With SevenNet-l3i5 (machine-learned potential), we obtain for Rb$_3$SeF in Pm-3m, cubic a formation energy from the elements of -1.66 eV/atom.
Calculations on KBaSb in P6$_3$/mmc, hexagonal with PET-OMAD-S (machine-learned potential) yield a formation energy from the elements of -0.82 eV/atom.